{"formula": "silica (010)", "sg": "Cc", "case": "13.1-Å-thick slab", "xc": "HSE06@PBE", "conduction band minimum below the vacuum level [eV]": 4.0, "lab value": "SiO2 (amorphous): electron affinity = 0.9 eV (300 K, approximate)"}
{"formula": "SnPbSeTe (11-20)", "sg": "R3m", "case": "8.8-Å-thick slab", "xc": "HSE06@PBE", "conduction band minimum below the vacuum level [eV]": 3.6}
{"formula": "tetragonal scheelite bismuth vanadate (001)", "case": "11.6-Å-thick slab", "xc": "optB86b-vdW", "conduction band minimum below the vacuum level [eV]": 5.2}
{"formula": "zincblende mercury selenide (110)", "sg": "F-43m", "case": "4.4-Å-thick slab", "xc": "PBE+D3(BJ)", "conduction band minimum below the vacuum level [eV]": 4.3}
{"formula": "ordered Sc0.75In0.25N (100)", "sg": "I4/mmm", "case": "9.0-Å-thick slab", "xc": "AM05", "conduction band minimum below the vacuum level [eV]": 2.5}
{"formula": "silicon (001)", "case": "16.3 Å slab, dangling bonds saturated with H", "xc": "r2SCAN", "conduction band minimum below the vacuum level [eV]": 3.9}
{"formula": "BeLiP (100)", "sg": "P4/nmm", "case": "5.4-Å-thick slab", "xc": "PBE", "conduction band minimum below the vacuum level [eV]": 3.7}
{"formula": "ordered AlP0.2As0.8 (100)", "sg": "Imm2", "case": "4.0-Å-thick slab", "xc": "LDA", "conduction band minimum below the vacuum level [eV]": 4.0}
{"formula": "CdZnTe2", "sg": "R3m", "case": "(11-20) surface, 6.8 Å film", "xc": "PBE", "conduction band minimum below the vacuum level [eV]": 3.7}
{"formula": "HgZn2Mg3O6 (100)", "sg": "C2", "case": "14.7-Å-thick slab", "xc": "PBE0+D4", "conduction band minimum below the vacuum level [eV]": 3.9}
{"formula": "InSbTe3 (010)", "sg": "Cc", "case": "8.2-Å-thick slab", "xc": "PBE", "conduction band minimum below the vacuum level [eV]": 4.4}
{"formula": "SnAsSe3", "case": "2D form", "xc": "PBE", "conduction band minimum below the vacuum level [eV]": 4.6}
{"formula": "VLiCs2S4 (100)", "sg": "Fddd", "case": "5.8-Å-thick slab", "xc": "PBE", "conduction band minimum below the vacuum level [eV]": 3.3}
{"formula": "PbSiC2 (11-20)", "sg": "P3m1", "case": "6.8-Å-thick slab", "xc": "PBE", "conduction band minimum below the vacuum level [eV]": 4.6}
{"formula": "ordered Hf0.5Zr0.5O2 (010)", "sg": "P21/m", "case": "7.2-Å-thick slab", "xc": "PBEsol", "conduction band minimum below the vacuum level [eV]": 2.3}
{"formula": "ordered In0.75Ga0.25Se", "sg": "Cm", "case": "2D form, thickness 1 layer", "xc": "LDA", "remark": "doubtful", "conduction band minimum below the vacuum level [eV]": 4.4}
{"formula": "2H-SiC", "sg": "P63mc", "case": "(10-10) surface, 13.3 Å film, hydrogen-capped", "xc": "PBE", "conduction band minimum below the vacuum level [eV]": 2.4}
{"formula": "InGa2PAs2", "sg": "P3m1", "case": "(11-20) surface, 8.2 Å film", "xc": "PBE0", "conduction band minimum below the vacuum level [eV]": 3.3}
{"formula": "ZrSiC2 (11-20)", "sg": "P63mc", "case": "8.2-Å-thick slab", "xc": "HSE06@PBE", "conduction band minimum below the vacuum level [eV]": 2.4}
{"formula": "ordered InSe0.5S0.5", "sg": "Cm", "case": "2D form, thickness 1 layer", "xc": "HSE06@PBE", "remark": "doubtful", "conduction band minimum below the vacuum level [eV]": 4.1}
{"formula": "cesium iodide", "case": "(110) slab, around 11 Å in thickness", "xc": "AM05", "conduction band minimum below the vacuum level [eV]": 0.9}
{"formula": "CdCl2-type NiCl2", "sg": "R-3m", "case": "sheet, 2 layers", "xc": "PBE+D3(BJ)", "conduction band minimum below the vacuum level [eV]": 5.4}
{"formula": "In6Se3Te2S", "sg": "Cm", "case": "sheet, 2 layers", "xc": "r2SCAN+D4", "remark": "doubtful", "conduction band minimum below the vacuum level [eV]": 4.1}
{"formula": "ilmenite-type zinc metagermanate (11-20)", "case": "10.1-Å-thick slab", "xc": "LDA", "conduction band minimum below the vacuum level [eV]": 5.9}
{"formula": "cubic aluminum phosphide (110)", "case": "5.8-Å-thick slab", "xc": "PBEsol", "conduction band minimum below the vacuum level [eV]": 5.3}
{"formula": "reidite (zirconium silicate)", "sg": "I41/a", "case": "(001) slab, 8.0-Å-thick slab", "xc": "RPBE", "conduction band minimum below the vacuum level [eV]": 3.4}
{"formula": "ordered NaTa0.5Nb0.5O3 (11-20)", "sg": "R-3", "case": "11.0-Å-thick slab", "xc": "PW91", "conduction band minimum below the vacuum level [eV]": 3.8}
{"formula": "1T-tin diselenide", "sg": "P-3m1", "case": "2D form, thickness 1 layer", "xc": "HSEsol", "conduction band minimum below the vacuum level [eV]": 5.2, "lab value": "SnSe2 (P-3m1): electron affinity = 5.18 eV (n-type)"}
{"formula": "aluminum arsenide", "case": "(110) slab, thickness ~8 Å, Sb replacing the outermost As atoms", "xc": "r2SCAN", "conduction band minimum below the vacuum level [eV]": 4.2}
{"formula": "indium tantalate", "case": "(001) slab, around 8 Å in thickness", "xc": "HSE06@PBE", "conduction band minimum below the vacuum level [eV]": 3.5}
{"formula": "HfPtSSe3", "sg": "Cm", "case": "sheet, 1 layer", "xc": "PBEsol", "remark": "doubtful", "conduction band minimum below the vacuum level [eV]": 4.8}
{"formula": "Ge4NF4Cl", "sg": "Cm", "case": "2D form, thickness 1 layer", "xc": "rVV10", "remark": "doubtful", "conduction band minimum below the vacuum level [eV]": 2.4}